In9Ni4Dy11 (Cmmm, No. 65) / r2SCAN meta-GGA / mean Bader charge (Dy): 1.34 e / mean Bader charge (Ni): -1.31 e / mean Bader charge (In): -1.06 e
C15H12BrN3O (P-1) / r²SCAN+rVV10 / mean Bader charge (C): 0.13 e / mean Bader charge (H): 0.07 e / mean Bader charge (O): -1.18 e / mean Bader charge (N): -0.53 e / mean Bader charge (Br): -0.08 e
strontium yttrium niobate (Sr2YNbO6) (C2/m, No. 12) / r2SCAN meta-GGA / mean Bader charge (Sr): 1.62 e / mean Bader charge (Y): 2.21 e / mean Bader charge (Nb): 2.88 e / mean Bader charge (O): -1.39 e
NiFe4Ti5 (P4/mmm, No. 123) / r2SCAN meta-GGA / mean Bader charge (Ti): 1.27 e / mean Bader charge (Fe): -1.27 e / mean Bader charge (Ni): -1.26 e
ordered Zr0.5Ti0.5Ga3 (P4/mmm, No. 123) / r2SCAN meta-GGA / mean Bader charge (Zr): 1.29 e / mean Bader charge (Ti): 1.19 e / mean Bader charge (Ga): -0.41 e
NbPa2Na3N6 (C2/m, No. 12) / r2SCAN meta-GGA / mean Bader charge (Na): 0.85 e / mean Bader charge (Pa): 2.51 e / mean Bader charge (Nb): 2.39 e / mean Bader charge (N): -1.66 e
Al3Ni5Ge2 (Cmcm, No. 63) / r2SCAN meta-GGA / mean Bader charge (Ni): -1.13 e / mean Bader charge (Al): 1.86 e / mean Bader charge (Ge): 0.03 e
In2AgPt2 (P4/mbm, No. 127) / r2SCAN meta-GGA / mean Bader charge (Pt): -0.91 e / mean Bader charge (Ag): 0.08 e / mean Bader charge (In): 0.87 e
Sr2Ag4ZnSn3 (P-4m2) / r2SCAN meta-GGA / mean Bader charge (Sr): 1.42 e / mean Bader charge (Ag): -0.57 e / mean Bader charge (Zn): 0.08 e / mean Bader charge (Sn): -0.22 e
BaCuPO4Cl (P2_12_12_1, No. 19) / r²SCAN+U / mean Bader charge (Ba): 1.68 e / mean Bader charge (Cu): 1.26 e / mean Bader charge (P): 3.86 e / mean Bader charge (O): -1.51 e / mean Bader charge (Cl): -0.78 e
PbTa2V2O11 (R-3m) / r2SCAN meta-GGA / mean Bader charge (Pb): 1.58 e / mean Bader charge (Ta): 3.10 e / mean Bader charge (V): 2.28 e / mean Bader charge (O): -1.12 e
Ga6SnTe10 (C2) / r²SCAN+rVV10 / mean Bader charge (Ga): 0.68 e / mean Bader charge (Sn): 0.71 e / mean Bader charge (Te): -0.48 e
FeBa3F9 (Pnma, No. 62) / r²SCAN+U / mean Bader charge (Ba): 1.74 e / mean Bader charge (Fe): 2.12 e / mean Bader charge (F): -0.81 e
Bi2Pd4Ca3 (C2/m, No. 12) / r2SCAN meta-GGA / mean Bader charge (Ca): 1.41 e / mean Bader charge (Pd): -0.84 e / mean Bader charge (Bi): -0.44 e
SnMgCa2 (Fm-3m, No. 225) / r2SCAN meta-GGA / mean Bader charge (Ca): 1.26 e / mean Bader charge (Mg): -0.24 e / mean Bader charge (Sn): -2.29 e
Pd6Sr2As5 (I4/mmm, No. 139) / r2SCAN meta-GGA / mean Bader charge (Sr): 1.42 e / mean Bader charge (Pd): -0.22 e / mean Bader charge (As): -0.30 e
Mg(NO3)2·2H2O (P2_1/c, No. 14) / r²SCAN+rVV10 / mean Bader charge (Mg): 1.78 e / mean Bader charge (N): 0.93 e / mean Bader charge (H): 0.63 e / mean Bader charge (O): -0.77 e
V2W3Cr (Cmmm) / r2SCAN meta-GGA / mean Bader charge (V): 0.75 e / mean Bader charge (W): -0.57 e / mean Bader charge (Cr): 0.23 e
In4Ti8CN3 (P-3m1, No. 164) / r2SCAN meta-GGA / mean Bader charge (Ti): 1.43 e / mean Bader charge (In): -0.86 e / mean Bader charge (C): -2.12 e / mean Bader charge (N): -1.96 e
Mn3CoN4 (I-42m, No. 121) / r2SCAN meta-GGA / mean Bader charge (Co): 1.10 e / mean Bader charge (Mn): 1.47 e / mean Bader charge (N): -1.38 e
Sc3Se (Cmcm, No. 63) / r2SCAN meta-GGA / mean Bader charge (Sc): 0.61 e / mean Bader charge (Se): -1.82 e
U2CrTl2S6 (C2/m, No. 12) / r²SCAN+rVV10 / mean Bader charge (Tl): 0.62 e / mean Bader charge (Cr): 1.39 e / mean Bader charge (U): 2.02 e / mean Bader charge (S): -1.11 e
PdAgO2 (Pmna, No. 53) / r2SCAN meta-GGA / mean Bader charge (Ag): 0.91 e / mean Bader charge (Pd): 0.91 e / mean Bader charge (O): -0.91 e
Sn6Ru4Y (I-42m, No. 121) / r2SCAN meta-GGA / mean Bader charge (Y): 1.74 e / mean Bader charge (Ru): -0.84 e / mean Bader charge (Sn): 0.27 e